Calculated properties

[DFT-HSE06] GaSSb3Te5 [R3m, no. 160], at 4 GPa: calculated VBM–CBM gap = 0.0 eV